Simulation summary

1. non-crystalline In-Ga oxide of metal composition In:Ga = 2:1, O atom (bonded to 2 In and 1 Ga at 1.81 to 2.28 Å), quenched sample no. 8, free of defects: r2SCAN with semicore states (remark: such values missed their lab check; a learned potential made the glass) ¹⁷O QCC (C_Q) 5.02 MHz